K2NiFe(CN)6 [Fm-3m, no. 225] was studied in hybrid DFT (HSE06), where its ion-clamped dielectric constant equals 2.77, its refractive index n equals 1.66, its optical anisotropy Δn equals 0.000, its normal-incidence reflectivity from ε∞ equals 0.062 and its electronic polarizability equals 23.2 Å³ per formula unit.